formula  symmetry  method  plasma frequency [eV]  rms Fermi velocity [×10⁵ m/s]  resistivity times mean free path [×10⁻¹⁶ Ω m²]  lowest plasma frequency [eV]  highest plasma frequency [eV]  resistivity times mean free path along best axis [×10⁻¹⁶ Ω m²]
La4NiTe  P21/m  r2SCAN meta-GGA  1.55  1.96  43.1  1.12  1.95  28.9
Sc5CCl8  C2/m  r2SCAN meta-GGA  1.89  2.95  42.5  0.30  3.23  14.6
Pd<sub>6</sub>Ag<sub>5</sub>S  Immm, orthorhombic  r2SCAN meta-GGA  3.25  4.36  21.2  2.99  3.59  18.1
CmAuAl<sub>4</sub>Ge<sub>2</sub>  R-3m, rhombohedral  r2SCAN meta-GGA  3.71  7.62  28.1  1.70  4.39  20.1
Gd3BiRh4O14  R-3m  r2SCAN meta-GGA  1.33  1.99  59.5  1.15  1.40  53.0
TbSnGe  Cmcm, orthorhombic  r2SCAN meta-GGA  5.20  7.85  15.5  3.21  6.51  10.4
BiWO<sub>4</sub>  Cmcm, orthorhombic  r²SCAN+U  2.71  7.06  48.1  0.47  3.62  28.0
FeTa<sub>2</sub>Se<sub>4</sub>  C2/m, monoclinic  r2SCAN meta-GGA  1.65  2.75  52.4  0.91  2.14  31.2